Simulation summary

α-quartz SiO2(0001) with 9.7 F per nm², etch step (*O)SiF3 + H(g) → *O• + SiHF3(g) (H• breaking the last Si-O back bond, from the Si side; once the site has reacted with 1 HF), 1.44 nm² cell
functional: r²SCAN+rVV10
remark: one edge is a state of the slab's back
lowest unoccupied level of the slab (after the step, with any gaseous product gone, relative to vacuum): -7.00 eV